Q: What does r²SCAN give for Ag5Sn3 (C2/m)?
A: The average Sn-site bond length (12 nearest neighbors) is 3.136 Å.